Relaxed structures from a DFT study of pyridine adsorbed on AlN(10-10), with one NH2 on each top Al and one H on each top N

They can include metastable forms and reference structures, such as a clean host or a free molecule. Learned potentials proposed many of the starting structures, and made any amorphous part.

A slab (Al48C5H41N61), relaxed in r2SCAN+rVV10 with the first 72 atoms held:
155
Lattice="10.556 0 0 -4.6852 8.7729 0 0 0 35" pbc="T T F"
H 1.182 0.505 5
H 3.92 1.971 5
H 6.657 3.428 5
H -1.161 4.895 5
H 1.577 6.352 5
H 4.315 7.818 5
H 2.739 0.37 5.476
H 5.476 1.83 5.475
H 8.215 3.294 5.476
H 0.396 4.754 5.475
H 3.135 6.218 5.476
H 5.872 7.679 5.476
N 1.778 0.233 5.77
N 4.515 1.695 5.77
N 7.253 3.156 5.771
N -0.566 4.62 5.77
N 2.173 6.081 5.771
N 4.91 7.544 5.77
H 8.093 1.277 6.665
H 0.274 2.738 6.665
H 3.012 4.201 6.665
H 5.75 5.662 6.665
H -2.068 7.125 6.665
H 0.67 8.586 6.665
Al 1.391 0.721 7.49
Al 4.128 2.183 7.49
Al 6.866 3.645 7.49
Al -0.952 5.107 7.49
Al 1.786 6.569 7.49
Al 4.524 8.031 7.49
N 8.298 0.921 7.607
N 0.48 2.384 7.607
N 3.218 3.846 7.607
N 5.955 5.308 7.607
N -1.863 6.77 7.607
N 0.875 8.232 7.607
N 3.023 0.95 8.423
N 5.761 2.412 8.423
N -2.057 3.875 8.423
N 0.681 5.337 8.423
N 3.418 6.799 8.423
N -4.4 8.261 8.423
Al 6.633 0.752 8.457
Al 9.371 2.214 8.457
Al 1.553 3.676 8.457
Al 4.29 5.138 8.457
Al 7.028 6.6 8.457
Al -0.79 8.062 8.457
Al 0.003 0.001 10.213
N 6.924 0.212 10.232
Al 2.741 1.463 10.213
N -0.894 1.674 10.232
Al 5.479 2.925 10.213
N 1.843 3.136 10.232
Al -2.339 4.387 10.213
N 4.581 4.598 10.232
Al 0.398 5.849 10.213
N -3.237 6.06 10.232
Al 3.136 7.311 10.213
N -0.499 7.522 10.232
Al 5.278 0.001 11.131
N 1.648 0.213 11.116
Al 8.016 1.463 11.131
N 4.386 1.676 11.116
Al 0.198 2.925 11.131
N 7.124 3.138 11.116
Al 2.936 4.387 11.131
N -0.695 4.6 11.116
Al 5.673 5.849 11.131
N 2.043 6.062 11.116
Al -2.145 7.311 11.131
N 4.781 7.524 11.116
Al 1.368 0.731 12.905
N 8.296 0.944 12.92
Al 4.107 2.194 12.905
N 0.476 2.407 12.919
Al 6.846 3.657 12.905
N 3.215 3.869 12.92
Al -0.973 5.119 12.907
N 5.953 5.332 12.919
Al 1.765 6.581 12.906
N -1.866 6.793 12.92
Al 4.502 8.042 12.907
N 0.872 8.255 12.92
Al 6.651 0.732 13.821
N 3.014 0.942 13.8
Al -1.168 2.194 13.823
N 5.755 2.405 13.8
Al 1.568 3.657 13.821
N -2.064 3.867 13.805
Al 4.308 5.12 13.822
N 0.673 5.331 13.807
Al -3.511 6.58 13.824
N 3.409 6.792 13.809
Al -0.773 8.042 13.821
N 6.147 8.253 13.807
Al 10.542 0.02 15.582
N 6.934 0.217 15.611
Al 2.72 1.485 15.573
N -0.887 1.68 15.614
Al 5.462 2.95 15.572
N 1.846 3.144 15.608
Al 8.2 4.407 15.58
N 4.591 4.611 15.609
Al 0.382 5.869 15.584
N -3.228 6.068 15.613
Al 3.12 7.33 15.586
N -0.489 7.53 15.612
N 1.653 0.192 16.428
N 4.385 1.66 16.409
N 7.126 3.113 16.425
N -0.692 4.577 16.431
N 2.048 6.038 16.442
N 4.785 7.501 16.437
Al 5.293 0.004 16.53
Al 8.034 1.453 16.544
Al 0.217 2.915 16.546
Al 2.96 4.367 16.541
Al -2.124 7.3 16.546
Al 5.698 5.836 16.555
H 4.175 2.026 17.348
H 1.449 0.543 17.372
H 6.909 3.48 17.362
H -0.898 4.945 17.369
H 1.852 6.377 17.392
H 4.586 7.847 17.383
N 3.367 3.829 18.239
N 8.403 0.969 18.277
N 0.596 2.426 18.269
N 6.106 5.334 18.26
N -1.716 6.812 18.263
N 0.958 8.351 18.277
H 4.318 4.025 18.537
H 7.08 5.44 18.524
H 9.371 1.089 18.56
H 1.558 2.542 18.571
H -0.771 7.039 18.556
H 1.921 8.514 18.556
H 7.83 1.331 19.03
H 0.001 2.714 19.035
H 2.764 4.075 19.013
H -2.339 7.03 19.03
H 0.368 8.752 18.996
H 5.553 5.57 19.078
H 3.428 7.356 19.841
H 1.067 6.696 20.177
C 3.182 6.468 20.422
C 1.856 6.102 20.621
N 4.219 5.774 20.9
C 1.589 4.954 21.355
H 0.568 4.634 21.525
C 3.946 4.672 21.602
C 2.657 4.223 21.859
H 4.805 4.118 21.971
H 2.499 3.317 22.431

A slab (Al48C5H41N61), relaxed in r2SCAN+rVV10 with the first 72 atoms held:
155
Lattice="10.556 0 0 -4.6852 8.7729 0 0 0 35" pbc="T T F"
H 1.182 0.505 5
H 3.92 1.971 5
H 6.657 3.428 5
H -1.161 4.895 5
H 1.577 6.352 5
H 4.315 7.818 5
H 2.739 0.37 5.476
H 5.476 1.83 5.475
H 8.215 3.294 5.476
H 0.396 4.754 5.475
H 3.135 6.218 5.476
H 5.872 7.679 5.476
N 1.778 0.233 5.77
N 4.515 1.695 5.77
N 7.253 3.156 5.771
N -0.566 4.62 5.77
N 2.173 6.081 5.771
N 4.91 7.544 5.77
H 8.093 1.277 6.665
H 0.274 2.738 6.665
H 3.012 4.201 6.665
H 5.75 5.662 6.665
H -2.068 7.125 6.665
H 0.67 8.586 6.665
Al 1.391 0.721 7.49
Al 4.128 2.183 7.49
Al 6.866 3.645 7.49
Al -0.952 5.107 7.49
Al 1.786 6.569 7.49
Al 4.524 8.031 7.49
N 8.298 0.921 7.607
N 0.48 2.384 7.607
N 3.218 3.846 7.607
N 5.955 5.308 7.607
N -1.863 6.77 7.607
N 0.875 8.232 7.607
N 3.023 0.95 8.423
N 5.761 2.412 8.423
N -2.057 3.875 8.423
N 0.681 5.337 8.423
N 3.418 6.799 8.423
N -4.4 8.261 8.423
Al 6.633 0.752 8.457
Al 9.371 2.214 8.457
Al 1.553 3.676 8.457
Al 4.29 5.138 8.457
Al 7.028 6.6 8.457
Al -0.79 8.062 8.457
Al 0.003 0.001 10.213
N 6.924 0.212 10.232
Al 2.741 1.463 10.213
N -0.894 1.674 10.232
Al 5.479 2.925 10.213
N 1.843 3.136 10.232
Al -2.339 4.387 10.213
N 4.581 4.598 10.232
Al 0.398 5.849 10.213
N -3.237 6.06 10.232
Al 3.136 7.311 10.213
N -0.499 7.522 10.232
Al 5.278 0.001 11.131
N 1.648 0.213 11.116
Al 8.016 1.463 11.131
N 4.386 1.676 11.116
Al 0.198 2.925 11.131
N 7.124 3.138 11.116
Al 2.936 4.387 11.131
N -0.695 4.6 11.116
Al 5.673 5.849 11.131
N 2.043 6.062 11.116
Al -2.145 7.311 11.131
N 4.781 7.524 11.116
Al 1.369 0.732 12.906
N 8.295 0.945 12.919
Al 4.107 2.194 12.907
N 0.476 2.406 12.92
Al 6.844 3.655 12.907
N 3.214 3.868 12.92
Al -0.975 5.117 12.905
N 5.953 5.33 12.92
Al 1.764 6.58 12.905
N -1.867 6.792 12.92
Al 4.503 8.043 12.905
N 0.871 8.255 12.92
Al 6.65 0.733 13.822
N 3.015 0.944 13.807
Al -1.169 2.193 13.824
N 5.752 2.405 13.809
Al 1.569 3.655 13.822
N 8.489 3.866 13.807
Al 4.308 5.118 13.821
N 0.671 5.327 13.801
Al -3.511 6.579 13.823
N 3.411 6.791 13.8
Al -0.775 8.043 13.821
N -4.408 8.253 13.805
Al 10.542 0.02 15.58
N 6.933 0.223 15.609
Al 2.724 1.481 15.584
N -0.886 1.68 15.613
Al 5.462 2.942 15.586
N 1.852 3.142 15.612
Al 8.198 4.406 15.582
N 4.589 4.603 15.612
Al 0.377 5.87 15.573
N -3.231 6.066 15.615
Al 3.118 7.335 15.572
N -0.497 7.529 15.608
N 1.65 0.189 16.431
N 4.39 1.65 16.442
N 7.126 3.114 16.437
N -0.691 4.577 16.428
N 2.042 6.044 16.41
N 4.782 7.499 16.426
Al 0.218 2.912 16.546
Al 2.949 4.388 16.531
Al 5.691 5.838 16.545
Al -2.126 7.3 16.547
Al 0.617 8.752 16.541
Al 8.039 1.448 16.554
H 1.831 6.411 17.349
H 1.444 0.556 17.37
H 4.192 1.99 17.39
H 6.928 3.458 17.384
H -0.894 4.929 17.372
H 4.566 7.864 17.364
N 1.024 8.209 18.237
N 8.44 0.949 18.263
N 0.623 2.424 18.263
N 3.301 3.953 18.277
N 6.056 5.353 18.278
N -1.749 6.809 18.269
H 9.413 1.056 18.531
H 1.974 8.41 18.536
H 1.57 2.646 18.554
H 4.263 4.126 18.555
H 7.024 5.467 18.562
H -0.788 6.926 18.573
H 0.002 2.647 19.03
H 2.708 4.344 19
H 5.484 5.718 19.03
H -2.346 7.094 19.035
H 0.419 8.452 19.011
H 7.882 1.194 19.075
H 5.656 2.939 19.839
H 3.323 2.197 20.2
C 5.448 2.044 20.422
C 4.137 1.631 20.633
N 6.513 1.389 20.889
C 3.92 0.475 21.372
H 2.912 0.117 21.553
C 6.288 0.278 21.595
C 0.333 8.556 21.865
H 2.485 8.529 21.955
H 0.214 7.646 22.44

A slab (Al48C5H41N61), relaxed in r2SCAN+rVV10 with the first 72 atoms held:
155
Lattice="10.556 0 0 -4.6852 8.7729 0 0 0 35" pbc="T T F"
H 1.182 0.505 5
H 3.92 1.971 5
H 6.657 3.428 5
H -1.161 4.895 5
H 1.577 6.352 5
H 4.315 7.818 5
H 2.739 0.37 5.476
H 5.476 1.83 5.475
H 8.215 3.294 5.476
H 0.396 4.754 5.475
H 3.135 6.218 5.476
H 5.872 7.679 5.476
N 1.778 0.233 5.77
N 4.515 1.695 5.77
N 7.253 3.156 5.771
N -0.566 4.62 5.77
N 2.173 6.081 5.771
N 4.91 7.544 5.77
H 8.093 1.277 6.665
H 0.274 2.738 6.665
H 3.012 4.201 6.665
H 5.75 5.662 6.665
H -2.068 7.125 6.665
H 0.67 8.586 6.665
Al 1.391 0.721 7.49
Al 4.128 2.183 7.49
Al 6.866 3.645 7.49
Al -0.952 5.107 7.49
Al 1.786 6.569 7.49
Al 4.524 8.031 7.49
N 8.298 0.921 7.607
N 0.48 2.384 7.607
N 3.218 3.846 7.607
N 5.955 5.308 7.607
N -1.863 6.77 7.607
N 0.875 8.232 7.607
N 3.023 0.95 8.423
N 5.761 2.412 8.423
N -2.057 3.875 8.423
N 0.681 5.337 8.423
N 3.418 6.799 8.423
N -4.4 8.261 8.423
Al 6.633 0.752 8.457
Al 9.371 2.214 8.457
Al 1.553 3.676 8.457
Al 4.29 5.138 8.457
Al 7.028 6.6 8.457
Al -0.79 8.062 8.457
Al 0.003 0.001 10.213
N 6.924 0.212 10.232
Al 2.741 1.463 10.213
N -0.894 1.674 10.232
Al 5.479 2.925 10.213
N 1.843 3.136 10.232
Al -2.339 4.387 10.213
N 4.581 4.598 10.232
Al 0.398 5.849 10.213
N -3.237 6.06 10.232
Al 3.136 7.311 10.213
N -0.499 7.522 10.232
Al 5.278 0.001 11.131
N 1.648 0.213 11.116
Al 8.016 1.463 11.131
N 4.386 1.676 11.116
Al 0.198 2.925 11.131
N 7.124 3.138 11.116
Al 2.936 4.387 11.131
N -0.695 4.6 11.116
Al 5.673 5.849 11.131
N 2.043 6.062 11.116
Al -2.145 7.311 11.131
N 4.781 7.524 11.116
Al 1.369 0.731 12.906
N 8.294 0.944 12.919
Al 4.106 2.193 12.906
N 0.477 2.406 12.919
Al 6.843 3.656 12.905
N 3.215 3.868 12.92
Al -0.974 5.118 12.905
N 5.951 5.331 12.92
Al 1.764 6.58 12.905
N -1.866 6.793 12.92
Al 4.502 8.042 12.906
N 0.872 8.255 12.919
Al 6.649 0.731 13.822
N 3.014 0.942 13.807
Al -1.169 2.193 13.82
N 5.752 2.404 13.805
Al 1.57 3.655 13.822
N 8.489 3.866 13.802
Al 4.306 5.118 13.823
N 0.673 5.328 13.802
Al -3.512 6.581 13.822
N 3.41 6.792 13.806
Al -0.773 8.043 13.822
N -4.409 8.254 13.807
Al 10.544 0.02 15.583
N 6.931 0.219 15.613
Al 2.722 1.48 15.584
N -0.888 1.68 15.609
Al 5.46 2.945 15.58
N 1.851 3.141 15.612
Al 8.195 4.41 15.575
N 4.586 4.604 15.614
Al 0.382 5.87 15.576
N -3.233 6.069 15.61
Al 3.118 7.331 15.58
N -0.489 7.53 15.609
N 1.652 0.186 16.436
N 4.389 1.651 16.432
N 7.125 3.117 16.427
N -0.696 4.58 16.418
N 2.047 6.036 16.428
N 4.782 7.503 16.433
Al 8.035 1.455 16.538
Al 0.212 2.92 16.536
Al 2.953 4.373 16.546
Al 5.693 5.837 16.546
Al -2.119 7.294 16.547
Al 0.612 8.759 16.545
H 1.447 0.528 17.384
H 4.183 2.005 17.374
H 6.921 3.48 17.367
H -0.906 4.929 17.362
H 1.836 6.407 17.365
H 4.582 7.852 17.378
N 8.405 0.978 18.27
N 0.583 2.456 18.258
N 3.335 3.877 18.271
N 6.071 5.338 18.267
N -1.744 6.792 18.26
N 1.022 8.257 18.257
H 9.369 1.122 18.555
H 1.544 2.57 18.562
H 4.294 4.026 18.568
H 7.021 5.545 18.567
H -0.777 6.857 18.555
H 1.969 8.46 18.564
H 7.818 1.318 19.022
H -0.015 2.713 19.031
H 2.73 4.164 19.029
H 5.459 5.615 19.023
H -2.33 7.13 19.019
H 0.395 8.435 19.029
H 3.086 0.458 20.294
N -3.48 8.399 20.324
H 5.121 7.762 20.417
C 2.068 0.587 20.654
C 5.811 8.544 20.719
C 1.722 1.706 21.4
C 10.048 0.857 21.462
H 2.468 2.455 21.636
H 9.006 0.925 21.75
C 0.404 1.842 21.814
H 0.092 2.703 22.392

A slab (Al48C5H41N61), relaxed in r2SCAN+rVV10 with the first 72 atoms held:
155
Lattice="10.556 0 0 -4.6852 8.7729 0 0 0 35" pbc="T T F"
H 1.182 0.505 5
H 3.92 1.971 5
H 6.657 3.428 5
H -1.161 4.895 5
H 1.577 6.352 5
H 4.315 7.818 5
H 2.739 0.37 5.476
H 5.476 1.83 5.475
H 8.215 3.294 5.476
H 0.396 4.754 5.475
H 3.135 6.218 5.476
H 5.872 7.679 5.476
N 1.778 0.233 5.77
N 4.515 1.695 5.77
N 7.253 3.156 5.771
N -0.566 4.62 5.77
N 2.173 6.081 5.771
N 4.91 7.544 5.77
H 8.093 1.277 6.665
H 0.274 2.738 6.665
H 3.012 4.201 6.665
H 5.75 5.662 6.665
H -2.068 7.125 6.665
H 0.67 8.586 6.665
Al 1.391 0.721 7.49
Al 4.128 2.183 7.49
Al 6.866 3.645 7.49
Al -0.952 5.107 7.49
Al 1.786 6.569 7.49
Al 4.524 8.031 7.49
N 8.298 0.921 7.607
N 0.48 2.384 7.607
N 3.218 3.846 7.607
N 5.955 5.308 7.607
N -1.863 6.77 7.607
N 0.875 8.232 7.607
N 3.023 0.95 8.423
N 5.761 2.412 8.423
N -2.057 3.875 8.423
N 0.681 5.337 8.423
N 3.418 6.799 8.423
N -4.4 8.261 8.423
Al 6.633 0.752 8.457
Al 9.371 2.214 8.457
Al 1.553 3.676 8.457
Al 4.29 5.138 8.457
Al 7.028 6.6 8.457
Al -0.79 8.062 8.457
Al 0.003 0.001 10.213
N 6.924 0.212 10.232
Al 2.741 1.463 10.213
N -0.894 1.674 10.232
Al 5.479 2.925 10.213
N 1.843 3.136 10.232
Al -2.339 4.387 10.213
N 4.581 4.598 10.232
Al 0.398 5.849 10.213
N -3.237 6.06 10.232
Al 3.136 7.311 10.213
N -0.499 7.522 10.232
Al 5.278 0.001 11.131
N 1.648 0.213 11.116
Al 8.016 1.463 11.131
N 4.386 1.676 11.116
Al 0.198 2.925 11.131
N 7.124 3.138 11.116
Al 2.936 4.387 11.131
N -0.695 4.6 11.116
Al 5.673 5.849 11.131
N 2.043 6.062 11.116
Al -2.145 7.311 11.131
N 4.781 7.524 11.116
Al 1.368 0.731 12.905
N 8.296 0.944 12.92
Al 4.107 2.193 12.905
N 0.477 2.406 12.919
Al 6.846 3.656 12.905
N 3.215 3.869 12.92
Al -0.973 5.119 12.906
N 5.952 5.331 12.92
Al 1.765 6.58 12.907
N -1.866 6.793 12.92
Al 4.502 8.042 12.906
N 0.872 8.255 12.92
Al 6.651 0.731 13.822
N 3.014 0.941 13.802
Al -1.168 2.194 13.822
N 5.754 2.404 13.801
Al 1.569 3.656 13.822
N -2.064 3.868 13.804
Al 4.307 5.119 13.822
N 0.673 5.33 13.807
Al -3.511 6.581 13.822
N 3.41 6.792 13.808
Al -0.773 8.041 13.822
N 6.147 8.253 13.806
Al 10.541 0.022 15.581
N 6.933 0.217 15.613
Al 2.723 1.484 15.575
N -0.887 1.681 15.612
Al 5.46 2.947 15.574
N 1.848 3.143 15.609
Al 8.2 4.408 15.578
N 4.589 4.608 15.61
Al 0.384 5.867 15.584
N -3.227 6.069 15.612
Al 3.119 7.329 15.585
N -0.489 7.527 15.612
N 1.651 0.192 16.428
N 4.388 1.654 16.414
N 7.125 3.116 16.422
N -0.692 4.576 16.432
N 2.049 6.035 16.439
N 4.785 7.503 16.436
Al 8.034 1.456 16.541
Al 0.218 2.913 16.547
Al 2.959 4.367 16.549
Al 5.696 5.836 16.544
Al -2.123 7.302 16.544
Al 0.61 8.769 16.537
H 1.447 0.541 17.373
H 4.175 2.022 17.352
H 6.913 3.48 17.361
H -0.899 4.935 17.373
H 1.849 6.388 17.383
H 4.587 7.844 17.384
N 3.363 3.827 18.245
N 8.399 0.994 18.281
N 0.589 2.422 18.271
N 6.093 5.337 18.256
N -1.734 6.819 18.265
N 0.987 8.305 18.269
H 1.944 8.501 18.549
H 9.366 1.149 18.557
H 1.559 2.514 18.556
H 4.316 3.99 18.553
H 7.049 5.485 18.561
H -0.776 6.976 18.562
H 7.819 1.382 19.016
H 0.031 2.769 19.04
H 2.759 4.025 19.031
H 5.483 5.552 19.033
H -2.336 7.082 19.034
H 0.385 8.625 19.018
H 3.573 7.855 20.046
H 1.527 6.452 20.051
C 2.409 6.129 20.599
C 3.552 6.92 20.598
N 2.322 4.953 21.228
C 4.666 6.47 21.294
H 5.577 7.057 21.316
C 3.405 4.532 21.885
C 4.594 5.248 21.95
H 3.317 3.571 22.383
H 5.44 4.854 22.498
